DFT results

* orthorhombic AgOsO2Cl2 in #38: r2SCAN, from the optical spectrum conduction-electron plasma energy 4.45 eV
* rhombohedral SrSn2As2 in #166, temperature: 600, doping: 20: r2SCAN with spin-orbit coupling electron m*_cond at n = 10²⁰ cm⁻³ and 600 K 0.30 m_e, peak thermoelectric power factor (PF) for electrons at 600 K with a constant relaxation time of 10 fs 55.3 μW/(cm K²), peak thermoelectric power factor (PF) for electrons along the most favorable axis at 600 K with a constant relaxation time of 10 fs 72.5 μW/(cm K²), p-type conductivity mass at 600 K and a doping level of 10²⁰ cm⁻³ 0.35 m_e, power factor S²σ at optimal hole doping at 600 K for a relaxation time of 10 fs 14.4 μW/(cm K²), doping-optimized p-type power factor along the most favorable axis at 600 K for a 10 fs scattering time 17.4 μW/(cm K²)